According to r2SCAN meta-GGA, Mg₂₃Ce₆As [Fm3̄m, cubic] has an interband ε2 (3 eV) of 11 and an interband ε2 (5 eV) of 3.2.

At the r2SCAN meta-GGA level, Zr₆C₂N [P4₂/mnm, tetragonal] shows an interband ε2 (0.5 eV) of 27, an interband ε2 (0.75 eV) of 27, an interband ε2 (1 eV) of 20, an interband ε2 (1.25 eV) of 17, an interband ε2 (1.5 eV) of 15 and an interband ε2 (2 eV) of 12.

According to r2SCAN meta-GGA, Al₂Nb₄C [Fd3̄m, cubic] has an interband ε2 (0.5 eV) of 67, an interband ε2 (0.75 eV) of 67, an interband ε2 (1 eV) of 44, an interband ε2 (1.25 eV) of 39, an interband ε2 (1.5 eV) of 34 and an interband ε2 (2 eV) of 22.

According to r2SCAN meta-GGA, Ni6InBi [P4/mmm] has an interband ε2 (0.5 eV) of 50, an interband ε2 (0.75 eV) of 80, an interband ε2 (1 eV) of 79, an interband ε2 (1.25 eV) of 66, an interband ε2 (1.5 eV) of 42 and an interband ε2 (2 eV) of 18.

According to r²SCAN+rVV10, RhLa₄Se₃ [Cmmm, orthorhombic] has an interband ε2 (3 eV) of 7.1 and an interband ε2 (5 eV) of 8.8.

At the r2SCAN meta-GGA level, Ga₃NiSr [Cmcm, orthorhombic] shows an interband ε2 (0.5 eV) of 80, an interband ε2 (0.75 eV) of 51, an interband ε2 (1 eV) of 38, an interband ε2 (1.25 eV) of 34, an interband ε2 (1.5 eV) of 25 and an interband ε2 (2 eV) of 17.

According to r2SCAN meta-GGA, WTa₁₁ [Cmmm, orthorhombic] has an interband ε2 (0.5 eV) of 54, an interband ε2 (0.75 eV) of 17, an interband ε2 (1 eV) of 9.5, an interband ε2 (1.25 eV) of 8.1, an interband ε2 (1.5 eV) of 7.5 and an interband ε2 (2 eV) of 7.7.

According to r2SCAN meta-GGA, RhNiMnMg [F4̄3m, cubic] has an interband ε2 (3 eV) of 11 and an interband ε2 (5 eV) of 7.4.

According to r2SCAN meta-GGA, Ir₂Th₃Ge₄ [C2/m, monoclinic] has an interband ε2 (3 eV) of 16 and an interband ε2 (5 eV) of 12.

According to r2SCAN meta-GGA, SnCuP₂ [I4̄2d, tetragonal] has an interband ε2 (3 eV) of 7.9 and an interband ε2 (5 eV) of 12.

At the r2SCAN meta-GGA level, AlGa₂Mg₈ [Immm, orthorhombic] shows an interband ε2 (0.5 eV) of 52, an interband ε2 (0.75 eV) of 41, an interband ε2 (1 eV) of 44, an interband ε2 (1.25 eV) of 38, an interband ε2 (1.5 eV) of 58 and an interband ε2 (2 eV) of 38.

According to r2SCAN meta-GGA, Al₃Ag₂Eu [P6/mmm, hexagonal] has an interband ε2 (0.5 eV) of 103, an interband ε2 (0.75 eV) of 34, an interband ε2 (1 eV) of 20, an interband ε2 (1.25 eV) of 20, an interband ε2 (1.5 eV) of 24 and an interband ε2 (2 eV) of 27.

According to r²SCAN+rVV10, PdSbSe₃ [P2₁/m, monoclinic] has an interband ε2 (3 eV) of 13 and an interband ε2 (5 eV) of 6.5.

At the r2SCAN meta-GGA level, Cu5Zn5Ga2 [R-3m] shows an interband ε2 (0.5 eV) of 42, an interband ε2 (0.75 eV) of 40, an interband ε2 (1 eV) of 19, an interband ε2 (1.25 eV) of 14, an interband ε2 (1.5 eV) of 13 and an interband ε2 (2 eV) of 21.

According to r2SCAN meta-GGA, Sn₆Mg₅Ca [C2/m, monoclinic] has an interband ε2 (3 eV) of 17 and an interband ε2 (5 eV) of 3.6.

According to r2SCAN meta-GGA, YZn [Cmcm] has an interband ε2 (0.5 eV) of 48, an interband ε2 (0.75 eV) of 35, an interband ε2 (1 eV) of 33, an interband ε2 (1.25 eV) of 28, an interband ε2 (1.5 eV) of 18 and an interband ε2 (2 eV) of 13.

At the r2SCAN meta-GGA level, InPd₇Sb₂As₂ [I4/mmm, tetragonal] shows an interband ε2 (3 eV) of 9.5 and an interband ε2 (5 eV) of 4.6.

According to r2SCAN meta-GGA, Sn2AsP [R-3m] has an interband ε2 (3 eV) of 18 and an interband ε2 (5 eV) of 3.2.

According to r2SCAN meta-GGA, Ir₂Zr₂Mg [P4/mbm, tetragonal] has an interband ε2 (3 eV) of 15 and an interband ε2 (5 eV) of 13.

At the r2SCAN meta-GGA level, GaNi₃Ca₂ [P6₃/mmc, hexagonal] shows an interband ε2 (3 eV) of 10 and an interband ε2 (5 eV) of 4.7.

At the r2SCAN meta-GGA level, Al₂Ni₃Fe₃ [Pmmm, orthorhombic] shows an interband ε2 (3 eV) of 12 and an interband ε2 (5 eV) of 7.0.

According to r2SCAN meta-GGA, YSc5Ag4 [P4/mmm] has an interband ε2 (0.5 eV) of 82, an interband ε2 (0.75 eV) of 45, an interband ε2 (1 eV) of 17, an interband ε2 (1.25 eV) of 16, an interband ε2 (1.5 eV) of 13 and an interband ε2 (2 eV) of 10.

According to r2SCAN meta-GGA, Al₄Sc₃La [Pmma, orthorhombic] has an interband ε2 (0.5 eV) of 40, an interband ε2 (0.75 eV) of 40, an interband ε2 (1 eV) of 34, an interband ε2 (1.25 eV) of 31, an interband ε2 (1.5 eV) of 28 and an interband ε2 (2 eV) of 23.

According to r2SCAN meta-GGA, Ga₃Cu₄Y₂Si [P4̄m2, tetragonal] has an interband ε2 (3 eV) of 9.8 and an interband ε2 (5 eV) of 8.8.